Task: estimate the MACE-MPA-0 (machine-learned potential) result for Al3Ga5N8 (Pmm2) (remark: doubtful: it includes the strain energy of another functional's geometry).
Answer: formation energy from the elements -0.46 eV per atom

Q: What does SevenNet-0 (machine-learned potential) give for LaLuO3 (P3m1)?
A: The formation energy from the elements is -3.51 eV per atom.

Task: estimate the DFT (r2SCAN) result for Ga₃AlP₄ (R3m) (remark: doubtful: it includes the strain energy of another functional's geometry).
Answer: formation energy from the elements -0.58 eV per atom

Task: estimate the MACE-MPA-0 (machine-learned potential) result for Mn₃Fe₃Ga₂C₂ (P-4m2).
Answer: formation energy from the elements -0.10 eV per atom

Task: estimate the PET-MAD-S 1.6 (machine-learned potential) result for InAlAsSb (R3m).
Answer: formation energy from the elements -0.30 eV per atom

Task: estimate the DFT-PBE result for Sn₅Ge₄Si (R3m).
Answer: formation energy from the elements 0.07 eV per atom

Q: What does DFT-PBEsol give for KBiTi2O6 (Pmm2)?
A: The formation energy from the elements is -2.52 eV per atom.

Task: estimate the PBE+D3(BJ) result for WMoTe₄ (P-6m2).
Answer: formation energy from the elements -0.17 eV per atom

Task: estimate the DFT-PBEsol result for WHfS3Se (P3m1) (remark: doubtful: it includes the strain energy of another functional's geometry).
Answer: formation energy from the elements -0.98 eV per atom

Q: What does DFT (LDA) give for NaLiFe₂F₆ (Amm2) (remark: doubtful: it includes the strain energy of another functional's geometry)?
A: The formation energy from the elements is -2.61 eV per atom.

Task: estimate the DFT-PBE result for Hf₄Ru₂BN (P-3m1).
Answer: formation energy from the elements -0.65 eV per atom

Q: What does PET-OMAD-S (machine-learned potential) give for TiVGe₂Si₂ (F222)?
A: The formation energy from the elements is -0.48 eV per atom.

Q: What does DFT (r2SCAN) give for Ti₂PbCN₂ (P3m1) (remark: doubtful: it includes the strain energy of another functional's geometry)?
A: The formation energy from the elements is -0.72 eV per atom.

Q: What does DFT-PBEsol give for Sr2HfNbO6 (P4/mmm) (remark: doubtful: it includes the strain energy of another functional's geometry)?
A: The formation energy from the elements is -3.13 eV per atom.

Task: estimate the DFT (r2SCAN) result for SnSi₇C₈ (P3m1).
Answer: formation energy from the elements -0.14 eV per atom

Task: estimate the DFT (r2SCAN) result for TaSiC₂ (P3m1).
Answer: formation energy from the elements -0.08 eV per atom

Q: What does MACE-MPA-0+D3(BJ) (machine-learned potential) give for BiSbSeTe₂ (P2/m)?
A: The formation energy from the elements is -0.27 eV per atom.

Q: What does MACE-MPA-0 (machine-learned potential) give for Ta₂RuCN₂ (Cm)?
A: The formation energy from the elements is -0.44 eV per atom.

Task: estimate the DFT-PBEsol result for HfNb₃N₄ (Imm2).
Answer: formation energy from the elements -1.50 eV per atom

Task: estimate the DFT (r2SCAN) result for HfWSi4 (Amm2).
Answer: formation energy from the elements -0.16 eV per atom

Q: What does PBE+D3(BJ) give for CuAu-I ordered InGaAs2 (P-4m2) (remark: doubtful: it includes the strain energy of another functional's geometry)?
A: The formation energy from the elements is -0.22 eV per atom.

Q: What does DFT (r2SCAN) give for In₂O₂Te (I4/mmm)?
A: The formation energy from the elements is -1.08 eV per atom.

Task: estimate the DFT-PBEsol result for Mo3Ir (Pmm2).
Answer: formation energy from the elements 0.04 eV per atom

Task: estimate the rSCAN result for FeCoPtNi (Pmmm) (remark: doubtful: it includes the strain energy of another functional's geometry).
Answer: formation energy from the elements -0.20 eV per atom

Q: What does PBE+U give for Mn2V3O8 (P63mc)?
A: The formation energy from the elements is -2.34 eV per atom.

Task: estimate the DFT (LDA) result for Cu₂InAlO₄ (P2/m).
Answer: formation energy from the elements -1.85 eV per atom

Task: estimate the PW91 result for PbSnSTe (P4/mmm).
Answer: formation energy from the elements -0.33 eV per atom

Task: estimate the DFT-PBE result for InYAl2N4 (P-42m).
Answer: formation energy from the elements -0.93 eV per atom

Q: What does r²SCAN+D3(BJ) give for Nb₂SSe₂Te (P3m1) (P3m1-ordered, unlike-pair fraction 27%)?
A: The formation energy from the elements is -0.92 eV per atom.

Q: What does DFT-PBEsol give for CaZn₅O₆ (R3)?
A: The formation energy from the elements is -1.72 eV per atom.

Task: estimate the PET-MAD-S 1.6 (machine-learned potential) result for K₂AgTaS₄ (Fddd).
Answer: formation energy from the elements -1.24 eV per atom

Q: What does MACE-MPA-0 (machine-learned potential) give for SbB3N4 (P-6m2) (remark: doubtful: it includes the strain energy of another functional's geometry)?
A: The formation energy from the elements is 1.11 eV per atom.